DFT results

We ran a learned potential, on a structure that the potential relaxed and DFT didn't on Y₄ZrN₅ (space group P6̄m2) and found that its volume by a learned potential, on a structure that it relaxed and DFT didn't is 13.93 Å³ per atom, its formation energy by a learned potential, on a structure that it relaxed and DFT didn't is -1.805 eV per atom and its energy above rivals by a learned potential, on a structure that it relaxed and DFT didn't is 136 meV per atom.
When Nb₄B₂N₃ (space group P6̄m2) is calculated with a learned potential, on a structure that the potential relaxed and DFT didn't, the volume by a learned potential, on a structure that it relaxed and DFT didn't is 10.10 Å³ per atom, the formation energy by a learned potential, on a structure that it relaxed and DFT didn't is -1.059 eV per atom and the energy above rivals by a learned potential, on a structure that it relaxed and DFT didn't is 80 meV per atom.
We ran a learned potential, on a structure that the potential relaxed and DFT didn't on Ca₃Pd₁₃Si₂ (space group P4/mmm) and found that its volume by a learned potential, on a structure that it relaxed and DFT didn't is 16.10 Å³ per atom, its formation energy by a learned potential, on a structure that it relaxed and DFT didn't is -0.599 eV per atom and its energy above rivals by a learned potential, on a structure that it relaxed and DFT didn't is 52 meV per atom.
We ran a learned potential, on a structure that the potential relaxed and DFT didn't on Ta₃W₃OsIr (space group Im3̄) and found that its volume by a learned potential, on a structure that it relaxed and DFT didn't is 16.15 Å³ per atom, its formation energy by a learned potential, on a structure that it relaxed and DFT didn't is -0.206 eV per atom and its energy above rivals by a learned potential, on a structure that it relaxed and DFT didn't is 116 meV per atom.
We ran a learned potential, on a structure that the potential relaxed and DFT didn't on Al₂Mo₃N₆ (space group P6₃/mcm) and found that its volume by a learned potential, on a structure that it relaxed and DFT didn't is 9.55 Å³ per atom, its formation energy by a learned potential, on a structure that it relaxed and DFT didn't is -0.859 eV per atom and its energy above rivals by a learned potential, on a structure that it relaxed and DFT didn't is 6 meV per atom.
When Al4Zr12N9 (space group P63/mcm) is calculated with a learned potential, on a structure that the potential relaxed and DFT didn't, the volume by a learned potential, on a structure that it relaxed and DFT didn't is 13.96 Å³ per atom, the formation energy by a learned potential, on a structure that it relaxed and DFT didn't is -1.422 eV per atom and the energy above rivals by a learned potential, on a structure that it relaxed and DFT didn't is 108 meV per atom.
We ran a learned potential, on a structure that the potential relaxed and DFT didn't on NaLu5Sc5PO18 (space group Pmc21) and found that its volume by a learned potential, on a structure that it relaxed and DFT didn't is 12.47 Å³ per atom, its formation energy by a learned potential, on a structure that it relaxed and DFT didn't is -3.604 eV per atom and its energy above rivals by a learned potential, on a structure that it relaxed and DFT didn't is 176 meV per atom.
We ran a learned potential, on a structure that the potential relaxed and DFT didn't on Mg3In2Si3O12 (space group Pnma) and found that its volume by a learned potential, on a structure that it relaxed and DFT didn't is 11.31 Å³ per atom, its formation energy by a learned potential, on a structure that it relaxed and DFT didn't is -2.880 eV per atom and its energy above rivals by a learned potential, on a structure that it relaxed and DFT didn't is 24 meV per atom.
When BaTb₂Ir₃Pt₃ (space group P3̄m1) is calculated with a learned potential, on a structure that the potential relaxed and DFT didn't, the volume by a learned potential, on a structure that it relaxed and DFT didn't is 18.70 Å³ per atom, the formation energy by a learned potential, on a structure that it relaxed and DFT didn't is -0.797 eV per atom and the energy above rivals by a learned potential, on a structure that it relaxed and DFT didn't is 54 meV per atom.
When MgCoSi (space group Pnma) is calculated with a learned potential, on a structure that the potential relaxed and DFT didn't, the volume by a learned potential, on a structure that it relaxed and DFT didn't is 13.90 Å³ per atom, the formation energy by a learned potential, on a structure that it relaxed and DFT didn't is -0.361 eV per atom and the energy above rivals by a learned potential, on a structure that it relaxed and DFT didn't is 11 meV per atom.
We ran a learned potential, on a structure that the potential relaxed and DFT didn't on LaPt (space group Pm3̄m) and found that its volume by a learned potential, on a structure that it relaxed and DFT didn't is 23.84 Å³ per atom, its formation energy by a learned potential, on a structure that it relaxed and DFT didn't is -1.011 eV per atom and its energy above rivals by a learned potential, on a structure that it relaxed and DFT didn't is 112 meV per atom. Measurements on LaPt (Cmcm) find a formation enthalpy of -199 kJ/mol (298 K, high temperature calorimetry).
When CsV₉Sn₇Sb₄ (space group P6/mmm) is calculated with a learned potential, on a structure that the potential relaxed and DFT didn't, the volume by a learned potential, on a structure that it relaxed and DFT didn't is 22.57 Å³ per atom, the formation energy by a learned potential, on a structure that it relaxed and DFT didn't is -0.236 eV per atom and the energy above rivals by a learned potential, on a structure that it relaxed and DFT didn't is 16 meV per atom.